Computed values

monoclinic ordered W0.125Mo0.875N [P2/m], (100) in-plane biaxial strain of +1% by SevenNet-0 (machine-learned potential) → elastic strain energy 3.677 meV per atom, average in-plane stress (tensile positive) 5.780 GPa
monoclinic GaAlB2N4 [Cm], uniaxial strain ∥ [001]: +1.5% by PBEsol → elastic strain energy 2.688 meV per atom, uniaxial stress (tension positive) 7.119 GPa
SiGe [P63/mmc], +2.4% uniaxial strain along [11-20] by GFN1-xTB (tight binding) → elastic strain energy 4.193 meV per atom, uniaxial stress (tension positive) 2.380 GPa
monoclinic InGaO3 [Cm], (100) in-plane biaxial strain of -3% by PET-OMAD-S (machine-learned potential) → elastic strain energy 12.88 meV per atom, average in-plane stress (tensile positive) -5.651 GPa
monoclinic Si2GeN4 [P21/m], uniaxial strain ∥ [100]: +2% by PET-OMat-S (machine-learned potential) → elastic strain energy 3.550 meV per atom, uniaxial stress (tension positive) 5.139 GPa
monoclinic Al4NPAs2 [Cm], (001) in-plane biaxial strain of +1.5% by MACE-MPA-0 (machine-learned potential) → elastic strain energy 2.795 meV per atom, average in-plane stress (tensile positive) 1.572 GPa
LaBrCl2 [Pm], -1.5% uniaxial strain along [100] by PBEsol → elastic strain energy 0.656 meV per atom, uniaxial stress (tension positive) -0.517 GPa
Ta2NbCN2 [Pm], +2.25% uniaxial strain along [010] by MACE-MPA-0 (machine-learned potential) → elastic strain energy 7.620 meV per atom, uniaxial stress (tension positive) 9.353 GPa
monoclinic Mg4ZnCdO6 [Pm], (001) in-plane biaxial strain of +1%, no out-of-plane cell relaxation by MACE-MPA-0 (machine-learned potential) → elastic strain energy 2.267 meV per atom, average in-plane stress (tensile positive) 3.400 GPa
orthorhombic TaNbW2S8 [Cmmm], under +3% shear between [001] and [100] by PET-OMat-S (machine-learned potential) → elastic strain energy 3.734 meV per atom, shear stress 2.008 GPa
tetragonal ThPt2Ge2 [P4/nmm], (001) in-plane biaxial strain of -1% by PET-OMat-S (machine-learned potential) → elastic strain energy 1.391 meV per atom, average in-plane stress (tensile positive) -1.130 GPa
rhombohedral Zn5S3SeTe [R3m], (0001) in-plane biaxial strain of -2.4% by MACE-MPA-0 (machine-learned potential) → elastic strain energy 9.666 meV per atom, average in-plane stress (tensile positive) -2.950 GPa
rhombohedral ScGa2AlO6 [R3], under +3% shear between [0001] and [11-20] by PBE → elastic strain energy 2.371 meV per atom, shear stress 2.420 GPa
RuFe2Pt [P4/mmm], -0.8% uniaxial strain along [110] by PET-OMat-S (machine-learned potential) → elastic strain energy 0.630 meV per atom, uniaxial stress (tension positive) -1.909 GPa
trigonal YSc2N3 [P-3m1], uniaxial strain ∥ [0001]: +2% by PW91 → elastic strain energy 5.412 meV per atom, uniaxial stress (tension positive) 6.932 GPa
cubic silver(I) oxide, uniaxial strain ∥ [110]: -0.8% by PBE → elastic strain energy 0.005 meV per atom, uniaxial stress (tension positive) -0.025 GPa
monoclinic InGaAl2N4 [Cm], (001) in-plane biaxial strain of +1% by SevenNet-0 (machine-learned potential) → elastic strain energy 2.252 meV per atom, average in-plane stress (tensile positive) 2.924 GPa
La-123 (La-123), (001) in-plane biaxial strain of -2% by r2SCAN (remark: doubtful) → elastic strain energy 10.64 meV per atom
monoclinic CuZr [Cm], (001) in-plane biaxial strain of +1% by EAM (force field) (remark: doubtful: it relaxed to a cell whose proportions differ from the given one's by over 8%) → elastic strain energy 2.676 meV per atom, average in-plane stress (tensile positive) 2.367 GPa
hexagonal hafnium mononitride (HfN) [P63/mmc], (0001) in-plane biaxial strain of +1%, no out-of-plane cell relaxation by PET-OMat-S (machine-learned potential) → elastic strain energy 4.293 meV per atom, average in-plane stress (tensile positive) 5.758 GPa
brucite MgH2O2 [P-3m1], under +6.75% shear between [0001] and [1-100] by rev-vdW-DF2 → elastic strain energy 3.550 meV per atom, shear stress 1.782 GPa
tetragonal Fe5Co4Pt2Ni3 [P4mm], uniaxial strain ∥ [001]: -3% by SevenNet-l3i5 (machine-learned potential) (remark: doubtful: it relaxed to a cell whose proportions differ from the given one's by over 8%) → elastic strain energy 1.003 meV per atom, uniaxial stress (tension positive) -0.787 GPa
GeBrI, sheet, +0.5% biaxial strain in its plane by PBE → elastic strain energy 0.257 meV per atom, mean in-plane 2D stress (positive = tensile) 0.155 N/m
trigonal ZnAl2 [P-3m1], (0001) in-plane biaxial strain of -2% by PET-OMAD-S (machine-learned potential) → elastic strain energy 4.644 meV per atom, average in-plane stress (tensile positive) -2.599 GPa
Bi2Te2S [R-3m], +3.6% biaxial strain in the (0001) plane, other dimensions held by PBEsol+D3(BJ) → elastic strain energy 25.89 meV per atom, average in-plane stress (tensile positive) 3.623 GPa
Ni2GeSi [Pmc21], +3% biaxial strain in the (001) plane, other dimensions held by PET-MAD-S 1.6 (machine-learned potential) → elastic strain energy 19.94 meV per atom, average in-plane stress (tensile positive) 7.858 GPa
Hf6CoNi3Si6 [Cm], +1.5% biaxial strain in the (001) plane, other dimensions held by PET-OMat-S (machine-learned potential) → elastic strain energy 8.015 meV per atom, average in-plane stress (tensile positive) 5.385 GPa
tetragonal Ca4PBiO [I4mm], (100) in-plane biaxial strain of +0.5% by optB88-vdW → elastic strain energy 0.420 meV per atom, average in-plane stress (tensile positive) 0.548 GPa
TiSSe, sheet, +2.4% uniaxial strain in its plane, at right angles to a shortest lattice vector by PET-OMat-S (machine-learned potential) → elastic strain energy 3.680 meV per atom, in-plane uniaxial stress (+ tensile, − compressive) 1.393 N/m
cubic MgAl2 [Fd-3m], (001) in-plane biaxial strain of +1.5% by MACE-MPA-0 (machine-learned potential) → elastic strain energy 1.925 meV per atom, average in-plane stress (tensile positive) 1.080 GPa
Cd2OS [P3m1], +1.2% biaxial strain in the (0001) plane by rev-vdW-DF2 → elastic strain energy 1.753 meV per atom, average in-plane stress (tensile positive) 1.092 GPa
Ba2CaNb3O9 [Cmmm], +2% uniaxial strain along [100], other dimensions held by PET-OMAD-S (machine-learned potential) → elastic strain energy 4.446 meV per atom, uniaxial stress (tension positive) 5.348 GPa